DFT results

compound, symmetry, case, theory, remark, surface energy [J/m2]
CdSiN₂, Pna2₁, (110) surface, r2SCAN+rVV10, may be polar, 2.16
BaZnBi₂, I4/mmm, (101) surface, DFT (r2SCAN), -, 0.42